crystal; symmetry; system; theory; remark; result
180° domain wall on the (11-20) plane in wurtzite MgSe; -; inversion domain wall, armchair type; LDA on r²SCAN+rVV10 geometries; not checked against measurements; "wall energy 95.3 mJ/m²; domain-wall motion barrier per unit wall area 92.8 mJ/m²"
Hf0.5Zr0.5O2:(In,Ta) in the polar Pca2₁ phase, on 12.5% and 12.5% of cation sites respectively; -; σ = 0, single SQS configuration, Hf12Zr12In4Ta4O64; HSE06 on r²SCAN+rVV10 geometries; not checked against measurements; calculated band gap (counting any defect levels) 5.23 eV
h-boron nitride; -; C–C defect pair (CB–CN), at the measured lattice, charge +1, C2v symmetry, atom: the defect's C nearest to C, with 1 C and 2 B as neighbours; r2SCAN; -; "Einstein wavenumber ν̃_E in the stiffest direction with the remaining atoms held fixed 1121 cm⁻¹; ν̃_E (intermediate-stiffness axis, all other atoms fixed) 1096 cm⁻¹; single-atom vibrational frequency in the softest direction with all other atoms frozen 477 cm⁻¹"
CH3Cl on Si-terminated RhSi(011) (MnP prototype, axes b < a < c); -; -; r²SCAN+rVV10//rev-vdW-DF2; the same calculation in rev-vdW-DF2 missed its lab check; "adsorption energy ΔE_ads (exothermic negative) -0.50 eV; ΔE_form with CH4, HCl and H2 gases as the energy reference 0.44 eV"
monoclinic hafnium dioxide; P21/c; F interstitial (F(i)), M_tot = 2 μ_B at q = +1, M_tot = 1 μ_B at q = 0, metastable state at q = 0; HSE06 + one-dimensional multiphonon theory; "the same atoms are lower as another defect; the host also self-traps holes; from an extrapolated curve; near or past the s-wave limit, so it only shows fast capture; such values missed their lab check badly, and real capture can be far faster"; "direct NMP hole capture cross section, 300 K, charge state 0 8.9e-16 cm²; direct NMP hole capture cross section, 150 K, charge state 0 2.2e-16 cm²; direct NMP hole capture cross section, 450 K, charge state 0 1.7e-15 cm²; hole capture coefficient Cp at 300 K by direct multiphonon capture, initial charge state 0 5.9e-09 cm³/s; thermal activation energy of σp near 300 K, hole capture by the defect in charge state 0 0.05 eV"
F-43m GaAs containing 3.4×10²⁰ cm⁻³ of Se_As defects (1.56% of As sites); -; regularly spaced neutral dopants, constrained to the pristine r2SCAN cell, no SO coupling; LAK on r²SCAN geometries; not checked against measurements; "change in energy on doping of the lowest level arising from the conduction band edge splitting -0.081 eV; lowest-sublevel spectral weight of the split conduction band minimum (CBM) 88 %; dopant-induced shift of the second-lowest CBM sublevel 0.158 eV; CB-edge spectral weight in the 2nd-lowest split level 10 %"
atomic Cl adsorbed on TiN(111), with a full layer of O in the places of the next N, and H on one O in three; -; adsorbate density 1.08 nm^-2; RPBE; "not checked against measurements; an idealized termination; a bond of the surface opens"; "adsorbate binding energy Eb (more negative = stronger binding) -2.74 eV; adsorption energy relative to ½ Cl2 -1.45 eV"
adsorbed F atom on O-precovered Mo(110), O precoverage 8.0 × 10¹⁴ cm⁻²; -; cell cross-section 1.12 nm^2; rev-vdW-DF2; this method missed its lab check on clean surfaces; "adsorption energy ΔE_ads (exothermic negative) -5.04 eV; adsorption energy difference from the bare surface (positive if weaker) 0.14 eV"
missing oxygen atom in a low-density amorphous InGaZnO4 network of 5.53 g/cm³; -; averaged over O sites with 3 In + 1 Ga neighbours; r2SCAN; "a learned potential made the glass; not checked against measurements"; ΔE_site relative to the average oxygen site (charge +2) -0.08 eV
the gas-phase dissociation WCl5(NEtMe)⁺ → WCl4(NEtMe) + Cl⁺; -; -; ωB97M-V//ωB97X-D3(BJ); "not checked against measurements; the ion is at best metastable"; ΔE of dissociation at 0 K 6.28 eV
amorphous Al2O3 on amorphous SiO2; -; "O atom (bonded to 1 H at 0.98 Å and 2 Al at 1.80 to 1.81 Å; bonded to the added H; 0.5 Å into the amorphous SiO2 from the interface) at interstitial H (charge +1; 1.5 Å into the amorphous SiO2 from the interface) in a stack"; HSE06 ΔSCF; "atoms' shifts narrowly missed their lab check; one small model of the interface; includes a wider rearrangement of the stack"; O 1s core-level shift relative to the same atom in the defect-free structure 1.88 eV
F on O's site in amorphous In-Ga-Zn oxide (In:Ga:Zn = 2:2:1); -; charge +1, as a fluoride ion, with F bonded to Ga at 1.88 Å, In at 2.31 Å; r2SCAN; a learned potential made the glass; "highest defect-mode frequency in the harmonic, fixed-host approximation 420 cm⁻¹; Bader charge on that F atom -0.79 e"
superlattice built from repeated rutile TiO2/HfO2 (100) bilayers; -; space group P2, fully relaxed cell, 5/1 cation-plane repeat; r²SCAN+rVV10; "not checked against measurements; the rutile cell can't hold a distortion that may lower it"; "avg. bond distance for Ti 1.960 angstrom; shortest Ti–X bond (X = any bonded atom) 1.910 angstrom; Ti-site ECoN 5.9; maximum atomic displacement of Ti relative to its ideal position 0.12 angstrom; avg. bond distance for Hf 2.055 angstrom; shortest Hf–X bond (X = any bonded atom) 2.039 angstrom"
4H-carborundum; -; B–O defect pair (B(C)–O(i)), 4H polytype, charge +2, spin 1/2, on the quasi-cubic site of C, about Cs symmetry, nucleus: Si with 4 C at 1.88 to 1.90 Å, 2.91 Å from the atom with the most spin; DD-PBE0 on HSE06 geometries; the isotropic part lacks core polarization; "²⁹Si Fermi contact term 6.84 MHz; ²⁹Si anisotropic HFCC A_aniso (A∥ = A_iso + 2A_aniso) -2.35 MHz"
beta-trisilicon tetranitride; -; H interstitial (H(i)), charge +1, C3 symmetry, local vibrational mode: the highest of 3, mainly a stretch of N-H; HSE06 at r²SCAN's lattice; rough, as the stretch pulls hard on its neighbours; harmonic wavenumber ν̃ 2513 cm⁻¹
the transition state of the gas-phase addition WO2Cl2 + H2O → WO(OH)2Cl2; -; singlet path; ωB97X-D3(BJ); -; "bond-breaking H···O distance 1.24 angstrom; Mayer bond order of the breaking H–O bond 0.42; forming W–O bond length 2.11 angstrom; MBO(W···O) for the bond being formed 0.65; forming H–O bond length 1.21 angstrom; MBO(H···O) for the bond being formed 0.47"